threefold-coordinated As with a dangling bond (bonded to one Al, one Ga and one In) near the interface of Al2O3 on As-terminated (001) In0.5Ga0.5As, 1.1 Å into the In0.5Ga0.5As from interface 1, the upper As-terminated (001) face of In0.5Ga0.5As against Al2O3, total charge -1, reaction: As-H + H in a bond of the channel → bare As + H2 by r2SCAN meta-GGA (remark: one path at one site in one model; the bonds that change differ from those named; the H2 is bound to the site; the end is hardly a minimum; not checked against measurements) => energy of the final state relative to the neutral dangling bond alone, H2 in the gas and an electron at the conduction edge of In0.5Ga0.5As 0.68 eV